Simulation summary

formula & symmetry & system & theory & remark & result \\
\hline
baddeleyite-type HfO$_2$ & - & Br$_{O}$ center, on O bonded to 3 Hf at 2.08 Å on average, magnetization 1 μB per cell at charge +2 and 0 μB per cell at charge +1 & DD-r²SCAN & it has rearranged away from the named sites; one charge is never the lowest (negative U) & transition level above valence band (+2/+1) 1.07 eV; transition level below conduction band (+2/+1) 5.51 eV \\
dissociation of adsorbed C$_2$H$_6$ into adsorbed C$_2$H$_5$ and an adsorbed H atom on Al-terminated γ-TiAl(110) & - & - & harmonic transition-state theory on r²SCAN+rVV10//rev-vdW-DF2 & the same calculation in rev-vdW-DF2 missed its lab check on barriers; the slab's lower magnetic state isn't used & log10 of the forward rate constant in s⁻¹ (200 °C) -2.8; log10 of the forward rate constant in s⁻¹ (300 °C) -0.4; log10 of the forward rate constant in s⁻¹ (400 °C) 1.4; log10 of the reaction probability per collision from the gas (300 °C) -12.7 \\
HfZrO4 & P21 & Cu on Hf's site, an ordered alloy, with the pure elements as reservoirs & HSE & a hybrid suits this metal reservoir poorly; not checked against measurements & formation energy with Fermi level at valence band top (charge -3) 18.81 eV \\
reaction Ni(iPr-amd)* + H* → Ni* + HiPr-amd* on Al/Ni-terminated NiAl(110) & - & HiPr-amd: N,N'-diisopropylacetamidine, iPr-amd: N,N'-diisopropylacetamidinate & rev-vdW-DF2 & the saddle is only one stage's, and another may be higher; a much lower path may exist; DFT didn't follow the whole path & Ni-N distance in the transition state (breaking bond) 1.99 Å; N-H distance in the transition state (forming bond) 1.67 Å; magnitude of the transition state's imaginary frequency (rigid slab) 275 cm-1; net Bader charge on the adsorbate in the transition state -0.87 e; zero-point correction to the forward barrier -0.09 eV \\
PtAl$_2$ & Fm-3m & one H atom captured by the Al monovacancy, H with 1 Pt and 1 Al neighbors & r²SCAN & rough, from a coarse k-mesh & relaxation volume -3.5 Å³ \\
OH-terminated α-cristobalite SiO$_2$(101) bearing 4.9 single Si–OH groups per square nanometer & - & C atom (bonded to 3 H and C; 1.4 Å above the adsorbate-free surface's top heavy atom; one of 2 alike) of intact adsorbed InEt3, θ = 0.61 nm⁻² & PBEsol ΔSCF on r²SCAN+rVV10 geometries & its lab check passed, but had no case like this & core-level C 1s binding energy (from the vacuum level of the adsorbate-free surface, calibrated to one measured line) 289.35 eV \\
scandium-doped AlN, rocksalt phase, doping level 50% of cation sites & - & zero external stress, random alloy modelled by one Al$_{24}$Sc$_{24}$N$_{48}$ SQS & LDA & the same calculation in r2SCAN+rVV10 missed its lab check & energy relative to the wurtzite phase -178.4 meV per formula unit \\
vapor-phase elimination of atomic Cl from SiCl$_3$(NCO) to give SiCl$_2$(NCO) & - & - & ωB97M-V//ωB97X-D3(BJ) & not checked against measurements & bond dissociation energy at 0 K 4.83 eV \\
loss of one H atom from adsorbed CH$_3$CH$_2$CH$_3$ to the Ni(111) surface, leaving CH$_3$CH$_2$CH$_2$* and H* & - & - & rev-vdW-DF2 & this method missed its lab check & activation barrier from the adsorbed reactant 0.74 eV; energy of the transition state relative to the gas-phase reactant 0.39 eV \\
a 2-atom Au cluster on Ru(0001), with a quarter layer of O in hcp hollows (2×2) & - & lowest flat-lying form & r²SCAN+rVV10 & the slab's magnetism may be an artefact & shortest Au-Au distance within the cluster 2.71 Å; shortest distance to a surface Ru atom 2.70 Å; net Bader charge on the cluster -0.27 e; net Hirshfeld spin moment on the cluster 0.0 μB; adhesion energy against the free cluster frozen in this shape (positive if bound) 4.36 eV \\
magnesium substituted for aluminum at the (112)[1-10] symmetrical tilt grain boundary in theta-CuAl$_2$ & - & Γ = 1/0.83 atoms/nm² & r²SCAN & not checked against measurements; the fracture surfaces are metastable & Rice-Wang change in the work of separation per solute atom (negative if embrittling) (solute left where the cleavage finds it) 0.33 eV; change in the work of separation per area (solute left where the cleavage finds it) 0.06 J/m²; free-surface segregation energy from a substitutional site in bulk CuAl2 (negative if bound) (solute left where the cleavage finds it) -0.04 eV \\
a free-standing (110) film of 8 cation layers cut from polar orthorhombic (Pca21) ZrO2 & - & polar axis c, with 3 × (O added as a peroxide) on each face per 37 Å² cell & PBEsol on r²SCAN+rVV10 geometries & not checked against measurements & surface energy (mean of both faces, relative to the crystal and free O2 at 0 K) 1.90 J/m2; energy relative to the bulk monoclinic (P21/c) phase and free O2 at 0 K 604.0 meV per cation; energy of the crystal that it was cut from relative to the bulk monoclinic (P21/c) phase 52.3 meV per cation; energy change from the bare film (per O added as a peroxide, taking up O2, negative if favorable) 0.291 eV; magnitude of the difference between its faces' vacuum levels 0.00 eV \\
single Pt atom on unsupported 1H-phase MoSe$_2$ monolayer with a pore left by removing one Mo and its full shell of six Se & - & landing site, 74 atoms in the sheet supercell & HSE06+rVV10 on r²SCAN+rVV10 geometries & - & highest filled level relative to the vacuum (on the atom's side) -5.66 eV; lowest empty level relative to the vacuum (on the atom's side) -5.01 eV \\
WSi$_2$ & - & [1-11] step on the (110) surface, C11b structure, unreconstructed, one layer high, from the vicinal (3 2 -1) surface with terraces 9.8 Å wide, second lowest-energy edge termination in PBEsol at midway chemical potentials, whose least coordinated atom is Si with 5 neighbours, with 1 more Si atom per period than the crystal and its terraces would have & LDA on rescaled PBEsol geometries & such dipoles came out smaller than the few measured ones & step dipole moment per period (positive if it lowers the work function) -0.453 D \\
Mg and Nb co-doped wurtzite GaN (8.33% and 4.17% of cation sites, respectively) & - & zero external stress, random alloy modelled by one Ga$_{42}$Mg$_4$Nb$_2$N$_{48}$ SQS & r²SCAN+rVV10 & - & effective coordination number of N 4.0; mean bond length of N 1.954 Å \\
diamond cubic Si & - & Al$_{i}$ center & DD-RSH-CAM & a further charge may be stable; a lower state may be missing; this method missed its lab check & lowest stable charge 0.00 e \\
Ge substituting for one Ti atom at a depth of 4.0 Å in Al-terminated Al$_3$Ti(110) & - & Ge shifts off the site during geometry optimization & rev-vdW-DF2 & this method missed its lab check on pure metals & substitution energy (Ge taken from solid Ge, Ti returned to solid Ti) 1.93 eV \\
bcc Nb & - & migration of the carbon interstitial, path: the lowest for long-range travel & r²SCAN & an unconfirmed saddle & migration barrier 1.39 eV \\
amorphous InGaZnO4 (cooled at 270 K/ps) & - & random O atom, defect-free & LAK with a full core hole on r²SCAN geometries & such values missed their lab check; a learned potential made the glass & onset of the O K-edge absorption (where the cross-section reaches 0.25 Mb, with 1 eV broadening, calibrated to ZnO's measured peak, mean over 32 sites) 531.85 eV; onset of the O K-edge absorption (where the cross-section reaches 0.25 Mb, with 1 eV broadening, calibrated to ZnO's measured peak, lowest of 32 sites) 530.57 eV; onset of the O K-edge absorption (where the cross-section reaches 0.25 Mb, with 1 eV broadening, calibrated to ZnO's measured peak, highest of 32 sites) 532.70 eV; scatter (1σ) of the onset of the O K-edge absorption (over 32 sites) 0.49 eV; onset of the O K-edge absorption (where the cross-section reaches 0.25 Mb, with 1 eV broadening, calibrated to ZnO's measured peak, mean over the 5 sites where it's bonded to 2 In and 1 Ga) 531.60 eV; onset of the O K-edge absorption (where the cross-section reaches 0.25 Mb, with 1 eV broadening, calibrated to ZnO's measured peak, mean over the 3 sites where it's bonded to 1 In and 2 Ga) 532.33 eV \\
Ca$_2$N & R-3m & at the r2SCAN equilibrium geometry & LAK + Boltzmann transport with a constant mean free path & not checked against measurements; without dispersion, so weakly bound layers or chains may lie too far apart & transverse orbital magnetoresistance Δρ/ρ (averaged over three axes, with field times mean free path at 100 T nm) 0.16 %; transverse orbital magnetoresistance Δρ/ρ (averaged over three axes, with field times mean free path at 1000 T nm) 13 %; longitudinal orbital magnetoresistance Δρ/ρ (averaged over three axes, with field times mean free path at 100 T nm) 0.089 %; longitudinal orbital magnetoresistance Δρ/ρ (averaged over three axes, with field times mean free path at 1000 T nm) 6.9 % \\
Si-doped tetragonal ZrO$_2$ (P42/nmc) with 12.5% of the cation sites substituted & - & zero external stress, random alloy modelled by one Zr$_{28}$Si$_4$O$_{64}$ SQS & GGA-PBEsol & the same calculation in r2SCAN+rVV10 missed its lab check; the tetragonal cell is distorted, and is tetragonal only on average & mean static permittivity (at fixed strain) 30.0; lowest principal static permittivity (at fixed strain) 19.7; middle principal static permittivity (at fixed strain) 33.3; highest principal static permittivity (at fixed strain) 37.0 \\
bare Pt(111) & - & (dimethylamino)trimethylsilane adsorbed, 1.07 nm² cell & transition-state theory on optB88-vdW//r²SCAN+rVV10 & not checked against measurements; its electronic state is in doubt & Arrhenius activation energy of molecular desorption (250 °C) 1.24 eV; log10 of the rate constant of molecular desorption in s⁻¹ (150 °C) 3.8; log10 of the rate constant of molecular desorption in s⁻¹ (250 °C) 6.7; log10 of the rate constant of molecular desorption in s⁻¹ (350 °C) 8.6; log10 of the rate constant of molecular desorption in s⁻¹ (450 °C) 9.9 \\
reaction Cu(dmap)2* → Cu(CH3N(CH3)CH2C(CH3)O)(dmap)* + H* on Cu(111) & - & dmap: 1-dimethylamino-2-propoxide & RPBE//rev-vdW-DF2 & - & activation barrier from the adsorbed reactant 0.95 eV; energy of the transition state relative to the gas-phase reactant 0.98 eV \\
the reaction NiCp2* → Ni(cyclo[CCHCHCHCH])(Cp)* + H* on Ni/Si-terminated NiSi(111) & - & - & optB88-vdW//rev-vdW-DF2 & this method puts whole depositions too far uphill & reaction energy (each species adsorbed separately) -1.86 eV \\
clean GaAs(001)-β2(2×4) & - & reaction H2S(g) → SH* + H* (dissociative adsorption; SH goes to the Ga atom and H to the As atom) at a threefold atom at the trench's edge and the dimer atom that it bears (bare Ga and bare As), 2.55 nm² cell & HSE06-D3(BJ)//r²SCAN+rVV10 & r2SCAN+rVV10 missed its lab check on barriers & activation barrier (from the adsorbed state) 0.81 eV; transition-state energy (relative to the separated reactants) -0.08 eV; reverse barrier 1.11 eV \\
the reaction SiBr* → Br* + Si* on Si-terminated C54-TiSi2(111) & - & - & harmonic transition-state theory on r²SCAN+rVV10//rev-vdW-DF2 & the same calculation in rev-vdW-DF2 missed its lab check on barriers & log10 of the forward rate constant in s⁻¹ (200 °C) 9.0; log10 of the forward rate constant in s⁻¹ (300 °C) 9.7; log10 of the forward rate constant in s⁻¹ (400 °C) 10.1 \\
amorphous In-Ga-Zn-O (In:Ga:Zn = 2:1:2) & - & O atom (bonded to 1 In, 1 Ga and 2 Zn; 2.79 Å from the defect) at an O vacancy holding one H (charge -1; as H on metal; the missing O was bonded to 1 In, 1 Ga and 1 Zn; nearest metals Ga at 1.9 Å, Zn at 1.9 Å, In at 2.2 Å, In at 3.5 Å and Ga at 3.5 Å) & r²SCAN & not checked against measurements; a learned potential made the glass; it may ionize in a larger cell; metals trap two of the electrons, and in HSE06 such forms are almost never as stable as charge +1; without the cell's charged background, about 0.2 eV higher per unit of positive charge; with the core hole its sign may differ & initial-state O 1s binding-energy shift (relative to its element's mean in the defect-free film) 0.03 eV; initial-state O 1s binding-energy shift (relative to the same atom without the defect) -0.03 eV \\
the gas-phase reaction Zr(MeCp)2Me(OMe) → Zr(MeCp)2(OMe) + Me & - & - & PBE0-D3(BJ) & - & Zr-C distance to the leaving ligand in the reactant 2.281 Å; total Wiberg-Mayer bond order to the leaving ligand 0.82; relaxed force constant of the bond that breaks 157 N/m; Bader charge on the leaving ligand in the reactant -0.54 e; electronic dissociation energy to unrelaxed fragments 315 kJ/mol \\
reaction Ti(CH3CH(CH3)O)4(NH3)* → Ti(CH3CH(CH3)OH)(CH3CH(CH3)O)3(NH2)* on N/Ti-terminated TiN(100) & - & - & RPBE//rev-vdW-DF2 & this method puts whole depositions too far uphill & reaction energy (each species adsorbed separately) 0.06 eV \\
Zr(NEtMe)4 adsorbed on a free monolayer of WSe2 & - & 0.66 intact molecules per nm² & r²SCAN+rVV10 & - & deformation energy of the surface 0.00 eV; deformation energy of the adsorbate 0.11 eV; interaction energy of the deformed adsorbate and surface -0.96 eV; nonlocal dispersion term of the adsorption energy -0.75 eV \\
aqueous cleavage of the P-O bond of PO(OH)2-OPO(OH)2 (a cluster model of phosphosilicate glass) by F⁻ & - & 3 additional explicit water molecules, 1 M etchant, associative mechanism & B3LYP-D4/C-PCM & this method missed its lab check & Gibbs energy rise at 25 °C (between the two points that set ωB97M-V's barrier) 101.6 kJ/mol \\
Zn and Ti co-doped wurtzite Al$_{0.67}$Sc$_{0.33}$N (8.33% and 8.33% of cation sites, respectively) & - & zero external stress, random alloy modelled by one Al$_{24}$Sc$_{16}$Ti$_4$Zn$_4$N$_{48}$ SQS & GGA-PBEsol & the same calculation in r2SCAN+rVV10 missed its lab check; functionals disagree widely & electromechanical coupling kt² 36.9 % \\